Relaxed structures from a DFT study of HCHO adsorbed on Rh(111) precovered with 2.5 Me-amd per nm²

They can include metastable forms and reference structures, such as a clean host or a free molecule. Learned potentials proposed many of the starting structures, and made any amorphous part.

A slab (C17H38N8ORh100), relaxed in rev-vdW-DF2 with the first 50 atoms held:
164
Lattice="13.4753 0 0 -6.7377 11.67 0 0 0 25" pbc="T T F"
Rh 0 1.556 6
Rh 2.695 1.556 6
Rh 5.39 1.556 6
Rh 8.085 1.556 6
Rh 10.78 1.556 6
Rh -1.347 3.89 6
Rh 1.348 3.89 6
Rh 4.043 3.89 6
Rh 6.738 3.89 6
Rh 9.433 3.89 6
Rh -2.695 6.224 6
Rh 0 6.224 6
Rh 2.695 6.224 6
Rh 5.39 6.224 6
Rh 8.085 6.224 6
Rh -4.043 8.558 6
Rh -1.347 8.558 6
Rh 1.348 8.558 6
Rh 4.043 8.558 6
Rh 6.738 8.558 6
Rh -5.39 10.892 6
Rh -2.695 10.892 6
Rh 0 10.892 6
Rh 2.695 10.892 6
Rh 5.39 10.892 6
Rh 1.348 0.778 8.2
Rh 4.043 0.778 8.2
Rh 6.738 0.778 8.2
Rh 9.433 0.778 8.2
Rh 12.128 0.778 8.2
Rh 0 3.112 8.2
Rh 2.695 3.112 8.2
Rh 5.39 3.112 8.2
Rh 8.085 3.112 8.2
Rh 10.78 3.112 8.2
Rh -1.347 5.446 8.2
Rh 1.348 5.446 8.2
Rh 4.043 5.446 8.2
Rh 6.738 5.446 8.2
Rh 9.433 5.446 8.2
Rh -2.695 7.78 8.2
Rh 0 7.78 8.2
Rh 2.695 7.78 8.2
Rh 5.39 7.78 8.2
Rh 8.085 7.78 8.2
Rh -4.043 10.114 8.2
Rh -1.347 10.114 8.2
Rh 1.348 10.114 8.2
Rh 4.043 10.114 8.2
Rh 6.738 10.114 8.2
Rh 4.043 2.336 10.341
Rh -2.692 4.668 10.348
Rh -5.38 9.332 10.344
Rh 2.688 9.332 10.341
Rh 5.392 0.001 10.373
Rh 1.343 2.343 10.376
Rh 6.74 2.349 10.372
Rh 9.444 2.324 10.37
Rh 12.117 2.327 10.366
Rh 0.013 4.658 10.374
Rh 2.692 4.67 10.371
Rh 5.402 4.661 10.369
Rh 8.089 4.666 10.375
Rh -1.333 6.998 10.351
Rh 1.356 6.996 10.377
Rh 4.034 6.989 10.378
Rh 6.751 6.994 10.374
Rh 9.436 6.985 10.409
Rh -2.681 9.34 10.407
Rh -0.011 9.341 10.393
Rh 5.388 9.346 10.372
Rh -4.029 11.663 10.37
Rh 1.335 11.665 10.37
Rh 4.04 11.666 10.374
Rh 6.728 11.663 10.375
Rh 0.022 1.561 12.503
Rh 2.701 1.564 12.502
Rh 5.387 1.585 12.505
Rh 8.086 1.558 12.498
Rh -1.353 3.861 12.495
Rh 4.05 3.882 12.499
Rh 9.447 3.873 12.498
Rh 5.37 6.24 12.505
Rh -4.068 8.57 12.516
Rh 1.36 8.565 12.503
Rh 4.033 8.562 12.504
Rh 6.733 8.564 12.505
Rh -5.388 10.893 12.505
Rh 2.681 10.881 12.502
Rh 10.788 1.542 12.644
Rh 1.35 3.895 12.641
Rh 6.734 3.9 12.643
Rh -2.697 6.21 12.574
Rh -0.044 6.231 12.602
Rh 2.676 6.221 12.637
Rh -1.35 8.568 12.587
Rh -2.688 10.91 12.645
Rh -0.002 10.904 12.632
Rh 8.065 6.223 12.655
Rh 5.391 10.9 12.65
H -2.301 6.18 14.344
C -1.175 6.647 14.333
O -1.174 7.957 14.566
N 10.862 1.405 14.688
N 1.45 4.035 14.682
N 6.795 4.034 14.685
N 2.644 6.037 14.678
N 7.965 6.052 14.694
N -0.15 10.899 14.667
N -2.479 10.982 14.68
N 5.289 11.054 14.694
H 5.481 2.405 14.784
H 0.079 2.465 14.825
H 9.557 3.035 14.788
H 3.408 7.976 14.831
H 8.773 7.975 14.811
H 6.085 9.124 14.809
H 1.932 11.061 14.812
H -4.519 11.405 14.82
H -0.653 6.015 15.086
C 11.499 0.428 15.343
C 2.161 4.97 15.322
C 7.436 5.006 15.34
C -1.315 10.815 15.317
C 6.169 2.958 15.448
C 3.35 7.059 15.442
C 1.083 10.698 15.418
C 10.238 2.478 15.454
C 0.83 2.967 15.459
C 8.568 7.123 15.481
C 5.896 9.981 15.477
C -3.706 11.034 15.466
H 1.259 9.627 15.637
H 4.391 6.759 15.677
H 1.56 2.197 15.774
H 6.91 2.227 15.825
H 10.979 3.204 15.845
H -4.006 10.038 15.843
H -3.94 6.826 15.93
H 6.868 10.277 15.915
H 3.12 0.059 16.323
H 9.635 2.091 16.296
H 5.57 3.341 16.295
H 7.896 7.481 16.283
H 5.231 9.631 16.288
H 0.308 3.355 16.353
H 2.824 7.317 16.379
H 1.087 11.266 16.367
C 11.63 0.505 16.85
C 2.436 4.811 16.804
C 7.574 4.926 16.847
C -1.3 10.512 16.799
H -0.555 9.734 17.007
H 2.43 3.755 17.094
H 3.417 5.228 17.063
H -2.27 10.143 17.143
H 12.564 0.04 17.188
H 11.626 1.544 17.196
H 7.55 3.888 17.194
H 8.519 5.372 17.178
H 1.68 5.333 17.416
H 6.757 5.469 17.353
H -1.039 11.403 17.395
H 4.06 11.65 17.35

A slab (C17H38N8ORh100), relaxed in rev-vdW-DF2 with the first 50 atoms held:
164
Lattice="13.4753 0 0 -6.7377 11.67 0 0 0 25" pbc="T T F"
Rh 0 1.556 6
Rh 2.695 1.556 6
Rh 5.39 1.556 6
Rh 8.085 1.556 6
Rh 10.78 1.556 6
Rh -1.347 3.89 6
Rh 1.348 3.89 6
Rh 4.043 3.89 6
Rh 6.738 3.89 6
Rh 9.433 3.89 6
Rh -2.695 6.224 6
Rh 0 6.224 6
Rh 2.695 6.224 6
Rh 5.39 6.224 6
Rh 8.085 6.224 6
Rh -4.043 8.558 6
Rh -1.347 8.558 6
Rh 1.348 8.558 6
Rh 4.043 8.558 6
Rh 6.738 8.558 6
Rh -5.39 10.892 6
Rh -2.695 10.892 6
Rh 0 10.892 6
Rh 2.695 10.892 6
Rh 5.39 10.892 6
Rh 1.348 0.778 8.2
Rh 4.043 0.778 8.2
Rh 6.738 0.778 8.2
Rh 9.433 0.778 8.2
Rh 12.128 0.778 8.2
Rh 0 3.112 8.2
Rh 2.695 3.112 8.2
Rh 5.39 3.112 8.2
Rh 8.085 3.112 8.2
Rh 10.78 3.112 8.2
Rh -1.347 5.446 8.2
Rh 1.348 5.446 8.2
Rh 4.043 5.446 8.2
Rh 6.738 5.446 8.2
Rh 9.433 5.446 8.2
Rh -2.695 7.78 8.2
Rh 0 7.78 8.2
Rh 2.695 7.78 8.2
Rh 5.39 7.78 8.2
Rh 8.085 7.78 8.2
Rh -4.043 10.114 8.2
Rh -1.347 10.114 8.2
Rh 1.348 10.114 8.2
Rh 4.043 10.114 8.2
Rh 6.738 10.114 8.2
Rh 4.044 2.335 10.338
Rh 12.127 2.333 10.342
Rh 4.038 7.006 10.343
Rh 0.008 9.329 10.342
Rh 1.346 2.342 10.372
Rh 6.739 2.342 10.375
Rh 9.433 2.346 10.371
Rh 0.002 4.666 10.375
Rh 2.684 4.663 10.386
Rh 5.403 4.663 10.385
Rh 8.085 4.672 10.372
Rh 10.767 4.664 10.374
Rh -4.044 7.013 10.377
Rh -1.332 6.989 10.372
Rh 1.359 6.986 10.406
Rh 6.715 6.994 10.377
Rh -5.382 9.323 10.368
Rh -2.694 9.329 10.374
Rh 2.7 9.345 10.384
Rh 5.388 9.349 10.382
Rh -4.032 11.658 10.371
Rh -1.358 11.656 10.377
Rh 1.362 11.669 10.377
Rh 4.043 11.668 10.368
Rh 6.73 11.658 10.38
Rh 5.389 1.544 12.509
Rh 8.075 1.536 12.504
Rh -0.007 1.566 12.507
Rh 2.692 1.553 12.503
Rh 10.786 1.575 12.499
Rh 4.047 3.841 12.492
Rh -1.363 3.881 12.505
Rh -2.692 6.225 12.505
Rh 8.08 6.244 12.505
Rh -1.332 8.55 12.498
Rh 1.334 8.57 12.511
Rh 6.748 8.563 12.504
Rh -5.405 10.909 12.503
Rh 0.001 10.881 12.506
Rh 1.342 3.891 12.646
Rh 6.754 3.874 12.644
Rh 9.43 3.886 12.638
Rh 0.018 6.219 12.64
Rh 2.737 6.242 12.562
Rh 5.38 6.236 12.574
Rh -4.037 8.564 12.646
Rh 4.047 8.57 12.595
Rh 2.701 10.899 12.645
Rh 5.388 10.903 12.642
Rh -2.702 10.885 12.657
O 4.032 6.408 14.291
C 4.033 7.779 14.514
N 6.948 3.904 14.681
N 9.28 3.852 14.679
N 1.242 4.052 14.685
N 0.124 6.1 14.679
N -3.973 8.706 14.689
N -2.812 10.73 14.699
N 2.888 11.018 14.684
N 5.22 10.962 14.683
H 4.726 0.988 14.807
H 1.955 2.093 14.822
H 11.333 3.453 14.783
H 4.876 3.673 14.791
H 8.219 7.055 14.791
H -1.158 7.745 14.816
H 7.259 10.524 14.824
H 0.828 10.72 14.846
H 3.107 8.121 15.015
H 4.953 8.117 15.028
C 8.116 3.947 15.331
C 0.782 5.132 15.326
C -3.342 9.685 15.346
C 4.058 11.121 15.324
C 10.52 3.794 15.447
C -0.426 7.211 15.446
C 1.653 11.137 15.449
C 4.504 0.146 15.484
C 1.833 2.976 15.472
C 5.715 3.934 15.46
C 8.888 7.628 15.457
C 6.456 10.94 15.457
H 8.133 0.524 15.663
H 0.349 7.945 15.741
H 0.038 0.283 15.766
H -2.658 4.787 15.839
H 2.833 3.239 15.865
H 5.493 4.94 15.861
H -3.834 6.918 15.852
H -1.281 11.527 15.968
H 3.807 0.516 16.26
H 1.185 2.68 16.318
H 10.459 3.078 16.287
H 5.727 3.198 16.285
H 8.274 8.006 16.295
H -0.956 6.866 16.353
H 6.373 10.297 16.353
H 1.692 10.572 16.398
C 8.11 4.109 16.837
C 1.014 5.265 16.817
C 4.065 11.442 16.805
C -3.232 9.612 16.855
H 11.725 0.292 17.089
H 9.957 0.418 17.067
H 1.929 4.743 17.119
H 1.119 6.318 17.102
H 9.042 4.557 17.195
H 7.28 4.751 17.154
H -3.178 8.572 17.196
H -2.337 10.133 17.214
H 7.987 3.136 17.344
H -4.106 10.077 17.341
H 0.176 4.84 17.396
H 3.991 10.528 17.419

A slab (C17H38N8ORh100), relaxed in rev-vdW-DF2 with the first 50 atoms held:
164
Lattice="13.4753 0 0 -6.7377 11.67 0 0 0 25" pbc="T T F"
Rh 0 1.556 6
Rh 2.695 1.556 6
Rh 5.39 1.556 6
Rh 8.085 1.556 6
Rh 10.78 1.556 6
Rh -1.347 3.89 6
Rh 1.348 3.89 6
Rh 4.043 3.89 6
Rh 6.738 3.89 6
Rh 9.433 3.89 6
Rh -2.695 6.224 6
Rh 0 6.224 6
Rh 2.695 6.224 6
Rh 5.39 6.224 6
Rh 8.085 6.224 6
Rh -4.043 8.558 6
Rh -1.347 8.558 6
Rh 1.348 8.558 6
Rh 4.043 8.558 6
Rh 6.738 8.558 6
Rh -5.39 10.892 6
Rh -2.695 10.892 6
Rh 0 10.892 6
Rh 2.695 10.892 6
Rh 5.39 10.892 6
Rh 1.348 0.778 8.2
Rh 4.043 0.778 8.2
Rh 6.738 0.778 8.2
Rh 9.433 0.778 8.2
Rh 12.128 0.778 8.2
Rh 0 3.112 8.2
Rh 2.695 3.112 8.2
Rh 5.39 3.112 8.2
Rh 8.085 3.112 8.2
Rh 10.78 3.112 8.2
Rh -1.347 5.446 8.2
Rh 1.348 5.446 8.2
Rh 4.043 5.446 8.2
Rh 6.738 5.446 8.2
Rh 9.433 5.446 8.2
Rh -2.695 7.78 8.2
Rh 0 7.78 8.2
Rh 2.695 7.78 8.2
Rh 5.39 7.78 8.2
Rh 8.085 7.78 8.2
Rh -4.043 10.114 8.2
Rh -1.347 10.114 8.2
Rh 1.348 10.114 8.2
Rh 4.043 10.114 8.2
Rh 6.738 10.114 8.2
Rh 4.044 2.336 10.338
Rh 12.127 2.333 10.342
Rh 4.038 7.006 10.343
Rh 0.008 9.329 10.342
Rh 1.346 2.342 10.372
Rh 6.739 2.342 10.375
Rh 9.433 2.346 10.371
Rh 0.002 4.666 10.375
Rh 2.684 4.663 10.386
Rh 5.403 4.663 10.385
Rh 8.085 4.672 10.372
Rh 10.767 4.664 10.374
Rh -4.044 7.013 10.377
Rh -1.332 6.989 10.371
Rh 1.359 6.986 10.406
Rh 6.715 6.994 10.376
Rh -5.382 9.323 10.368
Rh -2.694 9.329 10.374
Rh 2.7 9.345 10.384
Rh 5.388 9.349 10.382
Rh -4.032 11.659 10.371
Rh -1.358 11.656 10.377
Rh 1.362 11.669 10.377
Rh 4.043 11.668 10.368
Rh 6.73 11.658 10.38
Rh 5.389 1.544 12.509
Rh 8.075 1.536 12.504
Rh -0.007 1.566 12.507
Rh 2.692 1.553 12.503
Rh 10.786 1.575 12.499
Rh 4.046 3.841 12.492
Rh -1.364 3.881 12.505
Rh -2.693 6.225 12.505
Rh 8.08 6.244 12.505
Rh -1.332 8.55 12.498
Rh 1.334 8.57 12.511
Rh 6.748 8.563 12.503
Rh -5.405 10.909 12.503
Rh 0.001 10.881 12.506
Rh 1.342 3.891 12.646
Rh 6.754 3.874 12.644
Rh 9.43 3.886 12.638
Rh 0.017 6.219 12.639
Rh 2.737 6.242 12.562
Rh 5.38 6.236 12.574
Rh -4.037 8.564 12.647
Rh 4.047 8.57 12.595
Rh 2.701 10.899 12.646
Rh 5.388 10.903 12.642
Rh -2.702 10.886 12.657
O 4.032 6.408 14.291
C 4.033 7.779 14.514
N 6.947 3.903 14.681
N 9.28 3.852 14.68
N 1.24 4.053 14.685
N 0.121 6.1 14.678
N -3.974 8.706 14.69
N -2.812 10.729 14.698
N 2.889 11.019 14.684
N 5.22 10.962 14.683
H 4.729 0.986 14.809
H 1.957 2.095 14.822
H 11.333 3.457 14.783
H 4.876 3.671 14.791
H 8.218 7.055 14.788
H -1.162 7.744 14.814
H 7.26 10.525 14.824
H 0.829 10.721 14.846
H 3.107 8.121 15.014
H 4.953 8.117 15.028
C 8.115 3.946 15.331
C 0.778 5.131 15.327
C -3.343 9.686 15.346
C 4.058 11.122 15.324
C 10.519 3.795 15.448
C -0.432 7.21 15.446
C 1.654 11.138 15.449
C 4.507 0.144 15.484
C 1.832 2.977 15.473
C 5.714 3.933 15.459
C 8.882 7.63 15.457
C 6.456 10.94 15.456
H 8.133 0.525 15.663
H 0.342 7.944 15.745
H 0.039 0.284 15.766
H -2.66 4.788 15.841
H 2.83 3.242 15.868
H 5.492 4.938 15.86
H -3.843 6.922 15.86
H -1.278 11.522 15.965
H 3.813 0.512 16.262
H 1.182 2.679 16.317
H 10.459 3.077 16.286
H 5.727 3.197 16.285
H 8.261 8.011 16.288
H -0.965 6.864 16.351
H 6.374 10.297 16.353
H 1.693 10.574 16.398
C 8.109 4.107 16.837
C 1.005 5.263 16.818
C 4.066 11.443 16.805
C -3.229 9.62 16.855
H 11.726 0.291 17.09
H 9.958 0.421 17.066
H 1.92 4.742 17.122
H 1.107 6.315 17.106
H 9.041 4.554 17.196
H 7.279 4.75 17.154
H -3.233 8.583 17.21
H -2.304 10.093 17.202
H 7.985 3.134 17.343
H -4.071 10.143 17.34
H 0.166 4.836 17.394
H 3.989 10.529 17.419

A slab (C17H38N8ORh100), relaxed in rev-vdW-DF2 with the first 50 atoms held:
164
Lattice="13.4753 0 0 -6.7377 11.67 0 0 0 25" pbc="T T F"
Rh 0 1.556 6
Rh 2.695 1.556 6
Rh 5.39 1.556 6
Rh 8.085 1.556 6
Rh 10.78 1.556 6
Rh -1.347 3.89 6
Rh 1.348 3.89 6
Rh 4.043 3.89 6
Rh 6.738 3.89 6
Rh 9.433 3.89 6
Rh -2.695 6.224 6
Rh 0 6.224 6
Rh 2.695 6.224 6
Rh 5.39 6.224 6
Rh 8.085 6.224 6
Rh -4.043 8.558 6
Rh -1.347 8.558 6
Rh 1.348 8.558 6
Rh 4.043 8.558 6
Rh 6.738 8.558 6
Rh -5.39 10.892 6
Rh -2.695 10.892 6
Rh 0 10.892 6
Rh 2.695 10.892 6
Rh 5.39 10.892 6
Rh 1.348 0.778 8.2
Rh 4.043 0.778 8.2
Rh 6.738 0.778 8.2
Rh 9.433 0.778 8.2
Rh 12.128 0.778 8.2
Rh 0 3.112 8.2
Rh 2.695 3.112 8.2
Rh 5.39 3.112 8.2
Rh 8.085 3.112 8.2
Rh 10.78 3.112 8.2
Rh -1.347 5.446 8.2
Rh 1.348 5.446 8.2
Rh 4.043 5.446 8.2
Rh 6.738 5.446 8.2
Rh 9.433 5.446 8.2
Rh -2.695 7.78 8.2
Rh 0 7.78 8.2
Rh 2.695 7.78 8.2
Rh 5.39 7.78 8.2
Rh 8.085 7.78 8.2
Rh -4.043 10.114 8.2
Rh -1.347 10.114 8.2
Rh 1.348 10.114 8.2
Rh 4.043 10.114 8.2
Rh 6.738 10.114 8.2
Rh 9.436 2.343 10.341
Rh 2.698 4.666 10.342
Rh 9.433 6.995 10.343
Rh 0 9.335 10.338
Rh 10.787 0.004 10.371
Rh 1.358 2.323 10.369
Rh 4.032 2.327 10.371
Rh 6.732 2.346 10.379
Rh -1.343 2.354 10.374
Rh -2.683 4.684 10.405
Rh 0.001 4.668 10.373
Rh 5.393 4.666 10.37
Rh 8.074 4.665 10.384
Rh -1.335 6.996 10.382
Rh 1.341 6.995 10.376
Rh 4.057 7 10.378
Rh 6.73 6.993 10.38
Rh -5.371 9.319 10.376
Rh -2.698 9.347 10.385
Rh 2.701 9.348 10.374
Rh 5.397 9.346 10.371
Rh -4.043 11.665 10.376
Rh -1.355 11.666 10.377
Rh 1.369 11.667 10.373
Rh 6.73 11.661 10.377
Rh -0.001 1.558 12.504
Rh 5.409 1.561 12.506
Rh 8.094 1.559 12.504
Rh 10.781 1.575 12.504
Rh 1.363 3.884 12.497
Rh 4.022 3.883 12.505
Rh 9.428 3.871 12.505
Rh 2.691 6.213 12.508
Rh 4.035 8.533 12.504
Rh -1.309 8.59 12.489
Rh 1.352 8.557 12.509
Rh 6.73 8.563 12.504
Rh -5.404 10.878 12.505
Rh 0.016 10.897 12.504
Rh 2.703 1.552 12.641
Rh -1.351 3.905 12.641
Rh 6.731 3.89 12.645
Rh 0.003 6.22 12.647
Rh 5.383 6.214 12.645
Rh 8.074 6.221 12.593
Rh -2.729 6.256 12.56
Rh -4.051 8.544 12.579
Rh -2.686 10.915 12.649
Rh 5.386 10.892 12.639
Rh 2.709 10.89 12.656
O -3.532 7.307 14.288
C 8.765 6.606 14.512
N 2.793 1.431 14.681
N 6.557 4.003 14.686
N -1.294 4.053 14.682
N 5.424 6.041 14.685
N -0.109 6.064 14.684
N 2.912 10.902 14.698
N 5.245 10.872 14.683
N -2.771 11.084 14.69
H 7.865 2.382 14.827
H 10.931 2.376 14.768
H 1.503 3.074 14.795
H 0.735 7.974 14.785
H 4.749 8.016 14.822
H -1.896 9.185 14.789
H 7.312 10.539 14.77
H 0.836 10.704 14.811
H 8.95 5.633 15.008
H 8.006 7.222 15.032
C 3.434 0.457 15.337
C -0.679 5.045 15.336
C 5.891 4.967 15.329
C 4.085 10.942 15.343
C 2.206 2.526 15.446
C 6.49 10.837 15.445
C 7.118 2.898 15.454
C 11.528 3.001 15.454
C 0.474 7.148 15.467
C 4.822 7.119 15.461
C -2.171 10.005 15.47
C 1.687 10.886 15.489
H 6.35 2.146 15.728
H 2.968 3.253 15.79
H 3.794 6.873 15.793
H 0.017 0.16 15.858
H -1.216 2.333 15.95
H 8.235 0.182 15.995
H 1.409 6.841 15.975
H -1.25 10.326 15.992
H 10.836 3.408 16.215
H -0.232 7.545 16.22
H -2.879 9.584 16.206
H 1.691 10.082 16.249
H 1.633 2.165 16.321
H 5.431 7.387 16.344
H 6.458 10.099 16.267
H 7.632 3.242 16.37
C 3.551 0.543 16.845
C 5.65 4.836 16.82
C -0.63 5.023 16.849
C 4.09 11.06 16.853
H 5.582 3.783 17.116
H 4.715 5.33 17.109
H 3.68 1.583 17.168
H -0.695 4.002 17.239
H 0.3 5.469 17.22
H 5.008 11.535 17.214
H -2.337 11.632 17.217
H 3.24 11.656 17.204
H 2.641 0.155 17.334
H -1.469 5.601 17.273
H 4.016 10.067 17.328
H 6.465 5.296 17.403
